DFT results

GGA-PBEsol predicts that trigonal SnGeCO6 [P312] has a hole mass (harmonic mean over directions) of 2.428 m_e. WC predicts that tetragonal ZnGeN2 [I-42d] has a hole mass (harmonic mean over directions) of 0.390 m_e. MN15-L predicts that triclinic Al2AgLiSe3Te [P1] (remark: doubtful) has a hole mass (harmonic mean over directions) of 1.939 m_e. GGA-PBEsol gives monoclinic Zn2BeHgS2Se2 [P2] a hole mass (harmonic mean over directions) of 0.261 m_e, a shear modulus (Hill average) of 29.18 GPa, a Young's modulus (Hill average) of 76.91 GPa, a highest zone-centre vibration of the computed cell of 478.6 cm⁻¹, an energy of mixing from HgZn3S2Se2 and HgBe3S2Se2 in the Cmm2 structure of 0.486 meV/atom and a Poisson's ratio (Hill average) of 0.318. r2SCAN+rVV10 predicts that orthorhombic Cd3BeSe2Te2 [Pmm2] has a hole mass (harmonic mean over directions) of 0.252 m_e. r2SCAN+rVV10 predicts that monoclinic Mo3Te2SSe3 [Cm] has a hole mass (harmonic mean over directions) of 1.107 m_e, a highest zone-centre vibration of the computed cell of 392.5 cm⁻¹ and an energy of mixing from MoSSe and MoTeSe in the Cm structure of -0.570 meV/atom. r2SCAN+D3(BJ) gives monoclinic PtSnHfSe6 [Cm] a hole mass (harmonic mean over directions) of 0.536 m_e. WC predicts that rhombohedral LuKTe2 [R-3m] has a hole mass (harmonic mean over directions) of 0.293 m_e. r²SCAN predicts that orthorhombic ordered Sc0.25Ga0.5Al0.25N [Cmmm] (remark: doubtful) has a hole mass (harmonic mean over directions) of 0.655 m_e. r²SCAN predicts that AlSnO3 [P-31m] has a hole mass (harmonic mean over directions) of 0.537 m_e. r²SCAN gives orthorhombic MgGeZn2SO3 [Pmm2] (remark: doubtful) a hole mass (harmonic mean over directions) of 3.420 m_e. r²SCAN gives orthorhombic AlCd2AsN4 [Pmn2_1] (remark: doubtful) a hole mass (harmonic mean over directions) of 1.233 m_e. r2SCAN+D3(BJ)-ATM predicts that orthorhombic AlNaPoTe [Ima2] (remark: doubtful) has a hole mass (harmonic mean over directions) of 0.626 m_e. GGA-PBEsol gives orthorhombic Ti2PbO5 [Pmmn] a hole mass (harmonic mean over directions) of 1.621 m_e, a shear modulus (Hill average) of 35.46 GPa, a Young's modulus (Hill average) of 87.21 GPa, a Poisson's ratio (Hill average) of 0.230 and a longitudinal speed of sound in a polycrystal of 4.176 km/s. MS-B86bl gives monoclinic Ti2ZrSe3H3I3 [Cm] a hole mass (harmonic mean over directions) of 0.968 m_e. GGA-PBEsol predicts that Cs4AuBr3 [Cmmm] (remark: doubtful) has a hole mass (harmonic mean over directions) of 1.710 m_e. r2SCAN+D3(BJ)-ATM predicts that tetragonal ordered TiSi0.5Ge0.5O4 [I-4m2] (remark: doubtful) has a hole mass (harmonic mean over directions) of 1.921 m_e. GGA-PBEsol predicts that rhombohedral ScRbSe2 [R-3m] has a hole mass (harmonic mean over directions) of 0.363 m_e, a shear modulus (Hill average) of 26.48 GPa, a Young's modulus (Hill average) of 65.96 GPa, an elastic constant C11 of 79.32 GPa and an elastic constant C12 of 22.81 GPa. HSE gives RbAuSe2O8 [P-1] a hole mass (harmonic mean over directions) of 2.955 m_e. TM gives BaSrAuBi [F-43m] a hole mass (harmonic mean over directions) of 0.181 m_e. PBEsol+D3 gives monoclinic LiH3S2 [C2/m] (remark: doubtful) a hole mass (harmonic mean over directions) of 1.097 m_e. LDA gives rhombohedral TiLi2Cl6 [R-3] a hole mass (harmonic mean over directions) of 1.491 m_e. r2SCAN+D3(BJ)-ATM predicts that triclinic HgZnAgI5 [P1] has a hole mass (harmonic mean over directions) of 0.824 m_e. GGA-PBEsol gives RbLi2SbBr6 [R-3] (remark: doubtful) a hole mass (harmonic mean over directions) of 2.343 m_e. r²SCAN gives GaAsO4 [F-43m] (remark: doubtful) a hole mass (harmonic mean over directions) of 2.275 m_e. HLE17 predicts that tetragonal SnZnCs2Te4 [I-42m] has a hole mass (harmonic mean over directions) of 0.804 m_e. MGGAC predicts that trigonal LaNaTe2 [P-3m1] has a hole mass (harmonic mean over directions) of 0.552 m_e. HLE17 predicts that monoclinic BiIn2YSeS3 [Pm] has a hole mass (harmonic mean over directions) of 0.608 m_e. LAK predicts that trigonal BiMgKBr6 [P312] (remark: doubtful) has a hole mass (harmonic mean over directions) of 4.630 m_e. r²SCAN gives Cs2PdH3Cl [Amm2] a hole mass (harmonic mean over directions) of 1.320 m_e. r²SCAN predicts that rhombohedral ordered Ga0.4In0.4Al0.2N [R-3m] (remark: doubtful) has a hole mass (harmonic mean over directions) of 0.736 m_e. rev-vdW-DF2 gives monoclinic PbBaSr2S4 [P2/m] a hole mass (harmonic mean over directions) of 0.793 m_e.